Simulation summary

Calculations on the aqueous-phase conversion of [Cd(OH)(H₂O)₅]⁺ to [Cd(OH)₂(H₂O)₄] with release of H⁺ with r2SCAN-D4/SMD//B3LYP-D4 with 12 explicit outer waters (remark: the same calculation in ωB97M-V/SMD missed its lab check; the method's mean absolute error on like measurements is 2.6 log units) yield a pK_a at 25 °C of 7.4.
Calculations on the proton dissociation step [Ga(C₆H₅N₃)(H₂O)₅]^3+ <=> [Ga(C₆H₅N₃)(OH)(H₂O)₄]^2+ + H^+ in water (ligand, in any protonation state: benzotriazole) with ωB97M-V/SMD//B3LYP-D4 with 12 explicit outer waters (remark: this method missed its lab check; the method's mean absolute error on like measurements is 1.6 log units) yield a pK_a at 25 °C of 0.8 and a standard Gibbs free energy of reaction at 25 °C of 4.3 kJ mol⁻¹.
Calculations on the ionization equilibrium [SeO₃(OH)]⁻ ⇌ H⁺ + [SeO₄]²⁻ in water with ωB97M-V/SMD//B3LYP-D4 with no outer waters and a literature proton hydration energy (remark: this method missed its lab check; the method's mean absolute error on like measurements is 4.1 log units) yield a pK_a at 25 °C of 3.7 and a standard Gibbs free energy of reaction at 25 °C of 21.2 kJ mol⁻¹.
Calculations on the ionization of [VO(OH)₂(H₂O)₂] in water to its conjugate base [VO(OH)₃(H₂O)]⁻ and H⁺ with r2SCAN-D4/SMD//B3LYP-D4 with 12 explicit outer waters (remark: the same calculation in ωB97M-V/SMD missed its lab check; the method's mean absolute error on like measurements is 2.6 log units) yield a pK_a at 25 °C of 4.7.
Calculations on the ionization of [Sn(OH)₂(H₂O)] in water to its conjugate base [Sn(OH)₃]⁻ and H⁺ with ωB97M-V/SMD//B3LYP-D4 with 12 explicit outer waters plus a DLPNO-CCSD(T) correction found without them (remark: the same calculation in ωB97M-V/SMD missed its lab check; the method's mean absolute error on like measurements is 1.9 log units) yield a pK_a at 25 °C of 7.2.
With ωB97M-V/SMD//B3LYP-D4 with 12 explicit outer waters plus a DLPNO-CCSD(T) correction found without them, we obtain for the aqueous equilibrium [VO(OH)(H2O)4]²⁺ ⇌ [VO2(H2O)4]⁺ + H⁺ (remark: the same calculation in ωB97M-V/SMD missed its lab check; the method's mean absolute error on like measurements is 1.9 log units) a pK_a at 25 °C of -7.0.
With LC-ωPBE-D3(BJ)/SMD//B3LYP-D4 with no outer waters and a literature proton hydration energy, we obtain for the aqueous equilibrium [Ni(C2O4)(H2O)4] ⇌ [Ni(C2O4)(OH)(H2O)3]⁻ + H⁺ (ligand, in any protonation state: oxalate) (remark: the same calculation in ωB97M-V/SMD missed its lab check; the method's mean absolute error on like measurements is 4.1 log units) a pK_a at 25 °C of 14.4.
Calculations on the ionization of [NbO(C₆H₅O₂)(OH)₂(H₂O)] in water to its conjugate base [NbO(C₆H₄O₂)(OH)₂(H₂O)]⁻ and H⁺ (ligand, in any protonation state: catecholate) with ωB97M-V/SMD//B3LYP-D4 with 12 explicit outer waters plus a DLPNO-CCSD(T) correction found without them (remark: the same calculation in ωB97M-V/SMD missed its lab check; the method's mean absolute error on like measurements is 1.9 log units) yield a pK_a at 25 °C of 2.7.
With ωB97M-V/SMD//B3LYP-D4 with no outer waters and a literature proton hydration energy, we obtain for the acid dissociation C₁₀H₁₅N₂O₈⁻ ⇌ C₁₀H₁₄N₂O₈²⁻ + H⁺ in aqueous solution (ligand, in any protonation state: ethylenediaminetetraacetate) (remark: this method missed its lab check; the method's mean absolute error on like measurements is 3.0 log units) a pK_a at 25 °C of 2.8 and a standard Gibbs free energy of reaction at 25 °C of 15.8 kJ mol⁻¹.
Calculations on the aqueous equilibrium [GaCl2(H2O)4]⁺ ⇌ [GaCl2(OH)(H2O)2] + H2O + H⁺ with ωB97M-V/C-PCM//B3LYP-D4 with no outer waters and a literature proton hydration energy (remark: the same calculation in ωB97M-V/SMD missed its lab check) yield a pK_a at 25 °C of -2.5.
With ωB97M-V/C-PCM//B3LYP-D4 with no outer waters and a literature proton hydration energy, we obtain for the ionization of [WOF₄(H₂O)] in water to its conjugate base [WOF₄(OH)]⁻ and H⁺ (remark: the same calculation in ωB97M-V/SMD missed its lab check) a pK_a at 25 °C of -7.8.
With PBE0-D3(BJ)/SMD//B3LYP-D4 with no outer waters and a literature proton hydration energy, we obtain for the aqueous equilibrium [CoF2(H2O)4] ⇌ [CoF2(OH)(H2O)]⁻ + 2 H2O + H⁺ (remark: the same calculation in ωB97M-V/SMD missed its lab check; the method's mean absolute error on like measurements is 4.1 log units) a pK_a at 25 °C of 9.4.